B2GP-PLYP-D3(BJ)//ωB97X-D3(BJ) gives the gas-phase EI fragmentation pathway SnCl3 + e⁻ → SnCl2 + Cl⁺ + 2e⁻ (remark: not checked against measurements) a thermochemical threshold energy at 0 K of 14.62 eV.
PBE0-D3(BJ)//ωB97X-D3(BJ) gives Nb⁻ production from gas-phase NbS by electron attachment with S atom loss (remark: not checked against measurements; an atom's spin-orbit lowering may be too small) a thermochemical threshold energy at 0 K of 4.78 eV.
PBE0-D3(BJ)//ωB97X-D3(BJ) gives the gas-phase dissociative ionization e⁻ + RhCp(CO)(SMe2) → RhCp(SMe2)⁺ + CO + 2 e⁻ (remark: not checked against measurements) a thermochemical threshold energy at 0 K of 8.20 eV.
CCSD(T)//ωB97X-D3(BJ) predicts that the gas-phase EI fragmentation pathway SiHBr + e⁻ → SiH + Br⁺ + 2e⁻ (remark: not checked against measurements) has a thermochemical threshold energy at 0 K of 15.37 eV.
CCSD(T)//ωB97X-D3(BJ) predicts that the gas-phase dissociative ionization e⁻ + Si(NMe2)(OH) → Si(OH)⁺ + NMe2 + 2 e⁻ (remark: not checked against measurements) has a thermochemical threshold energy at 0 K of 10.69 eV.
B2GP-PLYP-D3(BJ)//ωB97X-D3(BJ) predicts that the gas-phase dissociative ionization e⁻ + RhCp(CO)(CNMe) → RhCp(CNMe)⁺ + CO + 2 e⁻ (CNMe: methyl isocyanide) (remark: not checked against measurements) has a thermochemical threshold energy at 0 K of 8.57 eV.
ωB97M-V//ωB97X-D3(BJ) predicts that dissociative electron attachment to gas-phase BF2(OH) yielding BF(OH)⁻ + F (remark: not checked against measurements) has a thermochemical threshold energy at 0 K of 6.43 eV.
r²SCAN-D4//ωB97X-D3(BJ) predicts that the gas-phase EI fragmentation pathway CH2CN + e⁻ → CH2C + N⁺ + 2e⁻ (parent molecule: cyanomethyl radical) (remark: not checked against measurements) has a thermochemical threshold energy at 0 K of 21.49 eV.
B2GP-PLYP-D3(BJ)//ωB97X-D3(BJ) predicts that the gas-phase dissociative ionization e⁻ + pyridine → C5H4N (SMILES [c]1ccncc1) + H⁺ + 2 e⁻ (remark: this method's mean absolute error is over its lab check's limit) has a thermochemical threshold energy at 0 K of 18.32 eV.
B2GP-PLYP-D3(BJ)//ωB97X-D3(BJ) gives the gas-phase dissociative ionization e⁻ + Hf(NHMe)(OMe)3 → Hf(NHMe)(OMe)2 + OCH3⁺ (rearranged) + 2 e⁻ (remark: not checked against measurements) a thermochemical threshold energy at 0 K of 12.36 eV.
PBE0-D3(BJ)//ωB97X-D3(BJ) gives dissociative electron attachment to gas-phase NiF2 yielding NiF⁻ + F (remark: not checked against measurements; a ground state's spin is unsure) a thermochemical threshold energy at 0 K of 3.57 eV.
B2GP-PLYP-D3(BJ)//ωB97X-D3(BJ) predicts that the gas-phase dissociative electron attachment e⁻ + c-C4H7F → C4H7⁻ (SMILES [CH]1CCC1) + F (parent molecule: fluorocyclobutane) (remark: not checked against measurements) has a thermochemical threshold energy at 0 K of 5.05 eV.
ωB97M-V//ωB97X-D3(BJ) predicts that the gas-phase dissociative electron attachment e⁻ + Pd(allyl)2 → Pd(allyl) + allyl⁻ (remark: not checked against measurements) has a thermochemical threshold energy at 0 K of 2.38 eV.
r²SCAN-D4//ωB97X-D3(BJ) predicts that the gas-phase dissociative electron attachment e⁻ + BMe2(OSiH3) → BMe2 + SiH3O⁻ (remark: not checked against measurements) has a thermochemical threshold energy at 0 K of 2.99 eV.
ωB97M-V//ωB97X-D3(BJ) predicts that the gas-phase dissociative electron attachment e⁻ + RhCp(CO)(OH2) → Rh(CO)(OH2) + Cp⁻ (remark: not checked against measurements) has a thermochemical threshold energy at 0 K of 1.00 eV.
r²SCAN-D4//ωB97X-D3(BJ) gives dissociative electron attachment to gas-phase HOCl yielding OH⁻ + Cl (remark: not checked against measurements) a thermochemical threshold energy at 0 K of 0.67 eV.
CCSD(T)//ωB97X-D3(BJ) gives the ionizing electron collision that splits a free MnS molecule to give S + Mn⁺ + 2e (remark: not checked against measurements) a thermochemical threshold energy at 0 K of 10.19 eV.
r²SCAN-D4//ωB97X-D3(BJ) gives the gas-phase dissociative electron attachment e⁻ + GaMe2(CH2SiMe3) → GaMe(CH2SiMe3) + CH3⁻ (remark: not checked against measurements) a thermochemical threshold energy at 0 K of 3.12 eV.
r²SCAN-D4//ωB97X-D3(BJ) gives the gas-phase dissociative electron attachment e⁻ + AlF3(CO) → AlF3⁻ + CO (remark: not checked against measurements) a thermochemical threshold energy at 0 K of -0.40 eV.
r²SCAN-D4//ωB97X-D3(BJ) gives the gas-phase dissociative electron attachment e⁻ + SiMe3(StBu) → SiMe3 + StBu⁻ (remark: not checked against measurements) a thermochemical threshold energy at 0 K of 1.68 eV.
ωB97M-V//ωB97X-D3(BJ) predicts that the gas-phase dissociative ionization e⁻ + Hf(EtCp)(NMe2) → Hf(EtCp)⁺ + NMe2 + 2 e⁻ (remark: not checked against measurements; spin-contaminated; a ground state's spin is unsure) has a thermochemical threshold energy at 0 K of 9.70 eV.
B2GP-PLYP-D3(BJ)//ωB97X-D3(BJ) predicts that the gas-phase ion-pair formation e⁻ + Pd(CO)4 → Pd(CO)3⁻ + CO⁺ + e⁻ (remark: not checked against measurements) has a thermochemical threshold energy at 0 K of 13.70 eV.
ωB97M-V//ωB97X-D3(BJ) predicts that the gas-phase EI fragmentation pathway TiCl3(OCH2CF3) + e⁻ → [TiCl3]⁺ + OCH2CF3 + 2e⁻ (remark: not checked against measurements) has a thermochemical threshold energy at 0 K of 12.96 eV.
CCSD(T)//ωB97X-D3(BJ) predicts that the gas-phase dissociative electron attachment e⁻ + Mg(vinyl)Cl → MgCl⁻ + C2H3 (remark: not checked against measurements) has a thermochemical threshold energy at 0 K of 1.49 eV.